First-principles data

[rev-vdW-DF2] (101)-oriented alpha-cristobalite SiO2 with 4.9 Q3 Si-OH surface sites per nm², band of the O-H stretch of weakly hydrogen-bonded OH bonded to Si (the higher in wavenumber of 2 such; 2 modes per cell) at the reacting site before the step Hf-O-H* + ZrCl4 → Hf-O-ZrCl3* + HCl (earlier: HfCl4 binds at O-H and loses Cl as HCl, then H2O replaces the grafted group's Cl with OH, releasing HCl (three times)), 1.6 nm² per periodic cell (remark: such values missed their lab check in r2SCAN+rVV10): intensity-weighted band centre (harmonic) = 3623 cm⁻¹
[rev-vdW-DF2] Ir(111) covered by a quarter monolayer of fcc-hollow O in a (2×2) structure, band of the C-C stretch of CH bonded to two C and Ru (mixed with the bend of CH bonded to two C and Ru; the 4th highest in wavenumber of 4 such; one mode per cell) at the reacting site after the step Ru(EtCp)2 → C14H17Ru* + H* (Ru(EtCp)2 dissociates at a C-H bond of an ethyl's CH3), 1.0 nm² per periodic cell (remark: such values missed their lab check in r2SCAN+rVV10; the product may have lower forms): vibrational frequency in the harmonic approximation = 1034 cm⁻¹
[PBEsol] clean Ru(0001), band of the C-H stretch of CH bonded to two C and Ru (7 modes per cell) at the reacting site after the step RuCp2 → C10H9Ru* + H* (RuCp2 dissociates at a C-H bond of a ring), 1.0 nm² per periodic cell (remark: such values missed their lab check in r2SCAN+rVV10; the product may have lower forms): intensity-weighted band centre (harmonic) = 3152 cm⁻¹
[r2SCAN+rVV10] clean Mo(110), band of the rock of CH3 bonded to N (mixed with the wag of CH2 bonded to two Mo and N; 2 modes per cell) at the reacting site after the step NMe2* → MeN=CH2* + H* (earlier: NMe2 is adsorbed alone), 1.1 nm² per periodic cell (remark: such values missed their lab check in r2SCAN+rVV10; the product may have lower forms): intensity-weighted band centre (harmonic) = 1106 cm⁻¹, ν̃_harm with H replaced by ²H = 866 cm⁻¹
[r²SCAN] α-aluminum(III) oxide (space group R-3c, no. 167), (C_Al + C_Al) complex, charge -2, Ci symmetry, local vibrational mode: the 3rd highest of 5, shared by the defect's C and C (remark: its lab check passed, but had no case like this): vibrational frequency in the harmonic approximation = 1352 cm⁻¹, harmonic wavenumber for ¹²C → ¹³C isotopic substitution at both C sites of the defect = 1318 cm⁻¹
[r2SCAN+rVV10] saturated AlN(10-10) with one Al–NH2 bond per topmost Al and one N–H bond per topmost N, band of the bend of NH bonded to three Al (4 modes per cell) at the reacting site before the step N-H* + HfCl4 → N-HfCl3* + HCl, 0.9 nm² per periodic cell: intensity-weighted band centre (harmonic) = 962 cm⁻¹, ν̃_harm with H replaced by ²H = 764 cm⁻¹
[r2SCAN+rVV10] clean Al(111), band of the antisymmetric Al-F stretch of F bonded to two Al (one mode per cell) at the reacting site after the step MoF6 → MoF5* + F*, 1.1 nm² per periodic cell (remark: such values missed their lab check in r2SCAN+rVV10; the product may have lower forms): vibrational frequency in the harmonic approximation = 397 cm⁻¹
[PBEsol at r2SCAN's lattice] wurtzite GaN (space group P63mc), Fe on Ga's site next to Si on Ga's site, charge 0, C1 symmetry, local vibrational mode: the highest of 8, mainly a stretch of N-Si: vibrational frequency in the harmonic approximation = 807 cm⁻¹
[r2SCAN+rVV10] clean Rh(111), band of the symmetric C-H stretch of CH3 bonded to C (the higher in wavenumber of 2 such; one mode per cell) at the reacting site after the step ZnEt2 → ZnEt* + Et*, 1.0 nm² per periodic cell (remark: such values missed their lab check in r2SCAN+rVV10; the product may have lower forms): vibrational frequency in the harmonic approximation = 2978 cm⁻¹, anharmonic wavenumber ν̃_anh (Morse approximation) = 2844 cm⁻¹, ν̃_harm with H replaced by ²H = 2140 cm⁻¹
[RPBE at r2SCAN's lattice] monoclinic gallium sesquioxide, (Be_Ga + V_O) complex, charge -1, at a 6-fold site of Ga and a 3-fold site of O, C1 but nearly Cs symmetry, local vibrational mode: the highest of 2 (remark: its lab check passed, but had no case like this): vibrational frequency in the harmonic approximation = 895 cm⁻¹
[r2SCAN+rVV10] β-Si3N4(0001) (NH2: 6.0 nm⁻², NH: 6.0 nm⁻²), gain peak (mostly the N-H stretch of hydrogen-bonded NH bonded to two Si) in the infrared difference spectrum (after less before, reacting groups only, field normal to the surface, 20 cm-1 line width) of the step N-H* + B2H6 → N-B2H5* + H2, 1.5 nm² per periodic cell (remark: such values missed their lab check in r2SCAN+rVV10; the product may have lower forms): vibrational frequency in the harmonic approximation = 3305 cm⁻¹
[r2SCAN+rVV10] H-terminated Si(110) (apart from the reaction site), band of the Si-H stretch of SiH2 bonded to C and Ge (2 modes per cell) at the reacting site after the step SiH3CH3(g) → SiH2CH3* + H* (at two bonded surface atoms (bare Ge and bare Ge)), 1.3 nm² per periodic cell (remark: the product may have lower forms): intensity-weighted band centre (harmonic) = 2210 cm⁻¹, anharmonic wavenumber ν̃_anh (Morse approximation) = 2133 cm⁻¹, ν̃_harm with H replaced by ²H = 1590 cm⁻¹
[r2SCAN+rVV10] amorphous InGaZnO4 with 6.9 OH per nm², band of the torsion of OH bonded to Ga (one mode per cell) at the reacting site before the step O-HfCl3* + H2O → O-HfCl2(OH)* + HCl (earlier: HfCl4 binds at O-H and loses Cl as HCl), 1.2 nm² cell (remark: such values missed their lab check in r2SCAN+rVV10; one small patch, and a learned potential made the glass; other bonds also changed, which the equation doesn't show): vibrational frequency in the harmonic approximation = 579 cm⁻¹, ν̃_harm with H replaced by ²H = 423 cm⁻¹
[r²SCAN] indium monophosphide, (P_In + S_P) complex, charge +1, C3v symmetry, local vibrational mode: the highest of 6 found about its light atoms, 2-fold degenerate (remark: further local modes may be missing): vibrational frequency in the harmonic approximation = 387 cm⁻¹, harmonic mode frequency ω (64-site supercell, Brillouin zone sampled at one point) = 387 cm⁻¹
[PBEsol at r2SCAN's lattice] argutite (germanium(IV) oxide), N_O, charge -1, C2v symmetry, local vibrational mode: the only one (remark: its lab check passed, but had no case like this): vibrational frequency in the harmonic approximation = 979 cm⁻¹
[r²SCAN] zircon (ZrSiO4), (Al_Si + H_i) complex, charge 0, C1 symmetry, local vibrational mode: the highest of 4, mainly a stretch of O-H (remark: rough, as the stretch pulls hard on its neighbours): vibrational frequency in the harmonic approximation = 3378 cm⁻¹, harmonic LVM frequency ω after D-for-H substitution at the defect = 2458 cm⁻¹, ω_harm (¹⁶O→¹⁸O, one O at 0.98 Å from defect H) = 3367 cm⁻¹
[RPBE at r2SCAN's lattice] gallium monoarsenide, (C_As + S_As) complex, charge 0, Cs symmetry, local vibrational mode: the highest of 3, mainly a stretch of Ga-C: harmonic mode frequency ω (64-site supercell, Brillouin zone sampled at one point) = 572 cm⁻¹
[PBEsol at r2SCAN's lattice] 4H-carborundum (space group P63mc, no. 186), (Sc_Si + O_i) complex, 4H polytype, charge 0, Cs symmetry, local vibrational mode: the 2nd highest of 2, mostly of atoms other than the defect's O (remark: may lie within the host's longitudinal optical band): vibrational frequency in the harmonic approximation = 963 cm⁻¹
[PBEsol] clean W(110), band of the bend of CH bonded to two C and Ru (mixed with the C-C stretch of CH bonded to two C and Ru; the 4th highest in wavenumber of 6 such; 2 modes per cell) at the reacting site after the step RuCp2 → Ru(C5H5)* + C5H5*, 1.1 nm² per periodic cell (remark: such values missed their lab check in r2SCAN+rVV10; the product may have lower forms): intensity-weighted band centre (harmonic) = 992 cm⁻¹
[PBEsol] clean Cu(110), band of the rock of CH3 bonded to N (the highest in wavenumber of 4 such; one mode per cell) at the reacting site after the step SiMe3(NMe2) → SiMe3* + NMe2*, 1.1 nm² per periodic cell (remark: such values missed their lab check in r2SCAN+rVV10; the product may have lower forms): vibrational frequency in the harmonic approximation = 1177 cm⁻¹
[PBEsol at r2SCAN's lattice] bixbyite diindium trioxide, (Si_In + Ti_In) complex, charge +2, C1 symmetry, local vibrational mode: the 3rd highest of 5 found about its light atoms (remark: its lab check passed, but had no case like this): vibrational frequency in the harmonic approximation = 707 cm⁻¹
[r2SCAN+rVV10] zinc-blende ZnS(110) slab bearing two intact H2S, one SH and one H for every three surface Zn atoms, band of the less bonded S-H stretch of hydrogen-bonded SH2 bonded to Zn (one mode per cell), 1.2 nm² per periodic cell: vibrational frequency in the harmonic approximation = 2428 cm⁻¹, ν̃_harm with H replaced by ²H = 1743 cm⁻¹
[rev-vdW-DF2] hydroxyl-terminated monoclinic HfO2(-111) with 2.3 terminal and 2.3 bridged OH per nm², band of the Hf-O stretch of OH bonded to Hf (one mode per cell) at the reacting site after the step O-H* + RuCp2 → O-Ru(C5H5)* + CpH, 1.3 nm² per periodic cell (remark: such values missed their lab check in r2SCAN+rVV10; the product may have lower forms; less sure, as it couples to atoms that were held): vibrational frequency in the harmonic approximation = 533 cm⁻¹
[RPBE at r2SCAN's lattice] cubic yttrium sesquioxide (space group Ia-3, no. 206), (Ca_Y + N_O) complex, charge +1, C1 symmetry, local vibrational mode: the only one, mainly a stretch of O-N (remark: its lab check passed, but had no case like this): vibrational frequency in the harmonic approximation = 968 cm⁻¹